* amorphous InGaZnO4, O atom (bonded to 2 In, 1 Ga and 1 Zn; 2.77 Å from the defect) at an O vacancy with one H 2.2 Å away (charge -1; as H on metal; the missing O was bonded to 1 In, 1 Ga and 1 Zn; the metals nearest to the vacant site are In at 1.6 Å, Ga at 1.7 Å, Zn at 2.5 Å, Zn at 2.7 Å and Ga at 3.7 Å): LAK on r2SCAN geometries (remark: such values missed their lab check; a learned potential made the glass; metals trap two of the electrons, and in HSE06 such forms are almost never as stable as charge +1) NQCC C_Q for ¹⁷O -2.91 MHz
* Ti adatom on a free-standing 1H-MoS2 monolayer with a single top-side S vacancy, biaxially stretched by 2%, TS for passing through the sheet: r2SCAN+rVV10 deformation energy, E_def, of the 2D sheet 5.53 eV
* InP [F-43m], interstitial H at the In core of the perfect 60° dislocation, Burgers vector 1/2⟨110⟩, line along ⟨110⟩, glide plane (111), core structure: glide set, with a 5/7 ring and a single period, one defect per 16.7 Å of line: HSE06 on r2SCAN geometries (remark: not checked against measurements; includes the potential of a charged line, which depends on the cell) charge transition level ε(+1/-1) at the dislocation core, relative to the bulk VBM 0.90 eV
* 4-atom titanium cluster on the (111) surface of silver, lowest-lying isomer found, unreacted with the support: r2SCAN+rVV10 (remark: this method missed its lab check) per-atom dissociation energy of the supported cluster into isolated adatoms 0.80 eV, binding energy of one atom to the rest of the adsorbed cluster, relative to an isolated adatom (positive if bound) 0.96 eV, energy per atom relative to the bulk metal 1.53 eV, E_b/n relative to isolated gas-phase atoms (positive = bound) 3.34 eV, fragmentation energy into adsorbed clusters of 2 and 2 atoms 1.82 eV
* a-GaZnO (Ga:Zn = 1:1), O atom (neighbours Ga at 1.85 Å (which has 4 O), Ga at 1.87 Å (4 O), Zn at 2.07 Å (5 O); 2.59 Å from the defect) at interstitial H (charge -1; as H on metal; nearest metals Zn at 1.7 Å, Zn at 1.7 Å, Ga at 2.6 Å, Ga at 3.0 Å and Zn at 3.4 Å): HSE06 on r2SCAN geometries (remark: such values missed their lab check; a learned potential made the glass; the structure isn't a minimum in HSE06; usually not the lowest form at this charge) NQCC C_Q for ¹⁷O 5.72 MHz, EFG tensor asymmetry 0.03
* the reaction AlF* → Al* + F* on Al-terminated D023-ZrAl3(110): rev-vdW-DF2 (remark: this method missed its lab check) activation barrier relative to the adsorbed reactant 0.27 eV, transition-state energy relative to the gas-phase reactant -1.38 eV
* a-InZnO (In:Zn = 1:1), O atom (bonded to 1 In and 2 Zn; to 2 In and 2 Zn without the defect; 3.05 Å from the defect) at an O vacancy (charge +2; the missing O was bonded to 2 In and 2 Zn; nearest metals Zn at 2.1 Å, In at 2.3 Å, Zn at 2.5 Å, In at 3.0 Å and In at 3.6 Å): HSE06 on r2SCAN geometries (remark: such values missed their lab check; a learned potential made the glass; includes a lasting rearrangement of the glass; the sign means little, as η is near 1) NQCC C_Q for ¹⁷O -1.88 MHz
* the gas-phase ion-pair formation e⁻ + Ru(allyl)Br(CO) → Ru(allyl)(CO)⁺ + Br⁻ + e⁻: CCSD(T)//ωB97X-D3(BJ) (remark: not checked against measurements; some of this molecule's thresholds have a large triples correction) thermochemical threshold E_th(0 K) 7.26 eV
* Si3N4 film on the Si(001) substrate, added F atom (bonded to 1 Si at 1.65 Å; 0.6 Å into the Si from the interface) at an N vacancy with added 2 F (charge +1; 0.2 Å into the Si from the interface) in a stack: HSE06 ΔSCF (remark: atoms' shifts narrowly missed their lab check; one small model of the interface) Si-VBM-referenced F 1s binding energy E_b with single-line calibration to experiment 685.65 eV
* BH2(ads) on Ir(211) with an initial acetylacetonate coverage of 1.6 per nm², 1.82 nm² cell, acac: acetylacetonate: optB88-vdW//rev-vdW-DF2 (remark: the same calculation in rev-vdW-DF2 missed its lab check on clean surfaces; the layer rearranges into a lower form than its reference; an adsorbed state may be short-lived; the search may have missed a lower arrangement of the layer; the clean surface's cell may differ in width) change in E_ads with respect to the pristine surface (positive = less strongly bound) 0.08 eV
* ZrN [Fm-3m], interstitial Br, most stable site, Br takes a site of N and pushes that atom out, Br next to 4 N and 6 Zr, host N displaced off the lattice sites, Br taken from HBr with release of H2: RPBE on rescaled r2SCAN geometries (remark: not checked against measurements; the small cell strains the interstitial, raising its energy) heat of solution without zero-point correction 9.45 eV, solution energy including r2SCAN zero-point energy 9.48 eV
* gas-phase dissociation CoH(cod)⁻ → Co(cod)⁻ + H, cod: 1,5-cyclooctadiene: ωB97M-V//ωB97X-D3(BJ) (remark: not checked against measurements; spin-contaminated; a ground state's spin is unsure) energy change on dissociation at 0 K 3.26 eV
* amorphous In-Zn oxide (In:Zn = 1:2), O atom (bonded to 4 Zn; 3.46 Å from the defect) at interstitial H (charge -1; as a hydroxyl; nearest metals Zn at 2.5 Å, Zn at 2.6 Å, Zn at 2.6 Å, In at 2.7 Å and In at 2.7 Å): DFT-r2SCAN (remark: not checked against measurements; a learned potential made the glass; it may ionize in a larger cell; metals trap two of the electrons, and in HSE06 such forms are almost never as stable as charge +1; includes a lasting rearrangement of the glass; without the cell's charged background, about 0.2 eV higher per unit of positive charge; with the core hole its sign may differ) initial-state O 1s core-level binding energy shift relative to the O average in the defect-free film 0.28 eV, initial-state contribution to the O 1s binding energy shift, referenced to the same atom with no defect present 0.23 eV
* O-modified Al(111) (3.6 O nm⁻² added to the bare surface), recoil ejection of O from the surface, one trajectory with 9.299 eV imparted along the outward normal to the topmost atom, O, held to the surface by 3 O-Al bonds, 0.83 nm² surface cell at 0 K: r2SCAN molecular dynamics force on oxygen directed back towards the surface at 5.19 fs 4.04 eV/Å, force on oxygen directed back towards the surface at 11.05 fs 5.12 eV/Å, force on oxygen directed back towards the surface at 17.09 fs 4.56 eV/Å, force on oxygen directed back towards the surface at 26.59 fs 1.72 eV/Å, force on oxygen directed back towards the surface at 38.77 fs 1.06 eV/Å, force on oxygen directed back towards the surface at 51.27 fs 0.75 eV/Å
* Si0.5Ge0.5(100), with OH on each dimer's Si and H on its Ge, on alternate sides of the row, band of the O-H stretch of OH bonded to Si (3 modes per cell) at the reacting site before the step O-H* + MoO2Cl2 → O-MoO2Cl* + HCl, 1.2 nm² cell: DFT-PBEsol (remark: not checked against measurements; one random arrangement of the alloy; rough, from few k-points) total in-plane IR intensity per cell (both components added) 220 km/mol
* CrF3(01-12) at its fivefold site, vacancy left by removing a top Cr atom (originally bonded to 5 F) and 3 F, 1.27 nm² cell: RPBE//r2SCAN+rVV10 (remark: not checked against measurements; includes a rearrangement of the surface) change in energy once the other metal atoms can change sites -0.86 eV
* zinc-blende ZnS(110), with one H2S for each top Zn, a third of them split into SH and H, band of the wag of SH2 bonded to Zn (mixed with the rock of SH2 bonded to Zn; the higher in wavenumber of 2 such; 2 modes per cell) at the reacting site before the step S-H* + MoO2Cl2 → S-MoO2Cl* + HCl, 1.2 nm² cell: r2SCAN+rVV10 harmonic wavenumber of the lowest mode in the band 625 cm⁻¹, harmonic vibrational frequency of the band's highest mode 650 cm⁻¹
* ferroelectric orthorhombic (Pca2_1) Hf0.5Zr0.5O2(111) sandwiched between short-circuited Pt(111) electrodes, 6 cation planes thick, ordered alloy, fcc Pt strained to fit the film, abrupt single-domain model, polarization counted from cubic fluorite, with 1/2 O removed and 1/2 N added for each outermost cation at its top interface, polarized toward the top interface: HSE06 band edges on the r2SCAN+rVV10 line-up (remark: this method missed its lab check; an electrode reconstructed) electron barrier Φ_e at the interface with negative bound polarization charge 2.79 eV, electron barrier Φ_e at the interface with positive bound polarization charge 2.60 eV, hole Schottky barrier height with polarization pointing away from the interface 2.96 eV, hole Schottky barrier height with polarization pointing toward the interface 3.15 eV
* hydroxylated β-Ga2O3(010) at a terminal OH coverage of 5.8 nm⁻² and a bridging OH coverage of 5.8 nm⁻², surface O atom (bonded to 2 Ga, and to Zr of the adsorbate; 1.6 Å below the adsorbate-free surface's top heavy atom) beside the adsorbed product of the step O-H* + Zr(NMe2)4 → O-Zr(NMe2)3* + HNMe2, surface coverage 0.73 nm⁻²: PBEsol ΔSCF on r2SCAN+rVV10 geometries (remark: its lab check passed, but had no case like this; the product may have lower forms) E_B(O 1s) (adsorbate-free surface E_vac = 0, calibrated to one experimental line) 535.07 eV, oxygen 1s core-electron binding energy shift (ΔCEBE) from the same level in the substrate -0.70 eV
* Ti2N [P4_2/mnm, tetragonal], interstitial sulfur, S kicks out one N and occupies its site, H2S and H2 partial pressures of 1 bar each, neglecting compound formation: DFT-r2SCAN (remark: not checked against measurements; the lowest interstitial has a host atom off its site, which may take a high barrier to reach; in the undisturbed crystal it would dissolve less, bind to vacancies more strongly and perhaps move faster) log10 of the sulfur solubility (atoms per host atom) at 100 °C -3.1, log10 of the sulfur solubility (atoms per host atom) at 400 °C -2.9, log10 of the sulfur solubility (atoms per host atom) at 800 °C -2.6
* diamond cubic Si [Fd-3m], Te on Si's site next to Zn on Si's site, charge +1, spin 1/2, about Cs symmetry, nucleus: Si with 4 Si at 2.36 to 2.37 Å, 2.36 Å from the atom with the most spin, mean of 2 alike: DD-PBE0 on HSE06 geometries (remark: probably depends on the cell's size) integrated spin magnetization in the atom's Voronoi volume 0.031 electrons
* Si dangling bond with three N back-bonds and added SH near the Si3N4 interface on the polar faces of GaN, amorphous Si3N4 on GaN(000-1) (N face), interface no. 2, 5.1 Å from the interface into the Si3N4: HISS (remark: one site in one model; the site was built around H, so may be tight; a lower structure may be missing; the passivant also bonds to other atoms; its rebonding leaves an atom further out short of a bond; its depth differs with its charge; not checked against measurements) passivation reaction energy (negative if exothermic) exchanging atoms with orthorhombic S8 and H2 molecules (Fermi level at mid-gap of GaN) -1.74 eV, ΔE_pass for H2S → 1/2 H2 passivation (exothermic < 0), E_F at midgap of GaN -1.24 eV
* aqueous-phase reaction between H2O and Sn(OH)3(OSnF3) forming SnF3(OH) and Sn(OH)4, 1 mol dm⁻³ in pure water, undissociated forms, no explicit solvent: PBE0-D3(BJ)/SMD//B3LYP-D4 (remark: checked against only a few measurements) Gibbs free energy change for the reaction at 25 °C -9.3 kJ/mol
* HfZrO4 [Cmmm, orthorhombic], substitutional chromium on the zirconium site: DFT-HSE06 (remark: this method missed its lab check on levels) emission linewidth at 300 K for electron capture by the 0 charge state 0.72 eV
* zircon-type HfSiO4, defect pair of substitutional aluminum on the silicon site and substitutional fluorine on the oxygen site, charge -1, spin 1/2, about Cs symmetry, nucleus: Hf with 7 O at 2.14 to 2.32 Å and 1 F at 2.23 Å, with the most spin: DFT-HSE06 (remark: this charge is never the stable one) integrated spin magnetization in the atom's Voronoi volume 0.672 electrons, net s-electron spin within the atom's projector augmented-wave sphere 0.002 electrons, PAW-sphere p spin population of the atom 0.004 electrons, d-projected spin magnetization within the atom's PAW sphere 0.660 electrons
* Nb [Im-3m, cubic], under (110)[001] shear, all other stress components relaxed: DFT-r2SCAN (remark: the structure may change to another form before the highest stress; past the first instability in r2SCAN) d(Nb–Nb) (most elongated Nb–Nb bond, shear strain γ = 35%) 3.468 Å, d(Nb–Nb) (most elongated Nb–Nb bond, shear strain γ = 38.5%) 3.545 Å, d(Nb–Nb) (most elongated Nb–Nb bond, shear strain γ = 40.2%) 3.584 Å, d(Nb–Nb) (most elongated Nb–Nb bond, shear strain γ = 42%) 3.624 Å
* pristine (110) facet of rutile-type TiO2, Si atom (in C3H9Si; bonded to 3 C, and to O of the surface) of reacted SiMe3Cl (split into C3H9Si (on O) and Cl (on Ti)), surface coverage 0.87 nm⁻²: PBEsol ΔSCF on r2SCAN+rVV10 geometries (remark: not checked against measurements; other products may be lower) Si 2p3/2 binding energy shift relative to Si bonded to 3 C and one Cl in gas-phase SiMe3Cl -0.85 eV
* monoclinic ZrO2 [P2_1/c, monoclinic], defect pair of substitutional chlorine on the oxygen site and substitutional magnesium on the zirconium site, charge -2, spin 1/2, on the O site with 3 Zr at a mean 2.09 Å, about C1 symmetry, nucleus: Zr with 6 O at 2.12 to 2.29 Å and 1 Cl at 2.48 Å, with the most spin: DFT-HSE06 (remark: hardly checked against measurements for such a metal; the orbital term is left out, and may be large; the isotropic part lacks core polarization) ⁹¹Zr dipolar hyperfine term T (A∥ = a_iso + 2T) -11.1 MHz
* an extra Re atom in amorphous Zr41Si11N48, relaxed from the largest voids, mean over sites: DFT-r2SCAN (remark: a learned potential made the glass) Bader charge of Re at rest -0.24 e, QTAIM atomic volume of Re at the equilibrium position 20.1 Å^3, magnetic moment of Re at rest (not at a saddle point) 0 μ_B, d_NN of Re at its relaxed site 2.10 Å
* 4H-SiC, defect pair of substitutional scandium on the silicon site and substitutional vanadium on the silicon site, 4H polytype, charge +1, spin 1/2, on the quasi-cubic site of Si and the quasi-cubic site of Si, about C1 symmetry, nucleus: C with 4 Si at 1.88 to 1.90 Å, 2.81 Å from the atom with the most spin, the lower in isotropic coupling's size of 2 such: DD-PBE0 on HSE06 geometries ¹³C Fermi contact term a 11.9 MHz, ¹³C anisotropic hyperfine parameter b (A∥ = a + 2b) 7.57 MHz, integrated spin magnetization in the atom's Voronoi volume 0.068 electrons
* beta-Si3N4, defect pair of substitutional hafnium on the silicon site and silicon on the nitrogen site, most stable configuration of each charge state: DFT-HSE06 (remark: not checked against measurements) relaxation volume at charge -2, Fermi level at the top of the valence band 14.4 Å^3, V_rel (q = -2, E_F = CBM) 10.0 Å^3
* hexagonal La2O3 [P-3m1, trigonal], substitutional germanium on the lanthanum site, charge 0, spin 1/2, about C3v symmetry, nucleus: La with 7 O at 2.36 to 2.76 Å, 3.91 Å from the atom with the most spin, mean of 6 alike: DFT-HSE06 (remark: this charge is never the stable one; the isotropic part lacks core polarization) lanthanum-139 principal hyperfine constant closest to zero 6.89 MHz, middle eigenvalue of the ¹³⁹La hyperfine interaction tensor (ordered by absolute value) 7.10 MHz, largest-magnitude principal value of the HFC tensor A(¹³⁹La) 10.6 MHz